DFT results

With rev-vdW-DF2//r2SCAN+rVV10, we obtain for COS on amorphous SiO$_{2}$ with 4.1 OH/nm² (coverage 0.69 per nm², intact) (remark: the same calculation in r2SCAN+rVV10 missed its lab check; one small patch, and a learned potential made the glass; the surface is metastable, as it has a lower form) an E$_{slab}$+ads − E$_{slab}$ − E$_{ads}$,free of -0.44 eV.

Calculations on GaCl$_{3}$ on an unpassivated Si(100) wafer surface, p(2×2) with buckled dimers (coverage 0.85 per nm², intact) with rev-vdW-DF2//r2SCAN+rVV10 (remark: the same calculation in r2SCAN+rVV10 missed its lab check; partly dissociated, with a bond stretched by over 18%; counts from the monomer, though the vapour can be largely dimers; at best metastable, as a reacted form is lower in r2SCAN+rVV10) yield an E$_{slab}$+ads − E$_{slab}$ − E$_{ads}$,free of -2.52 eV.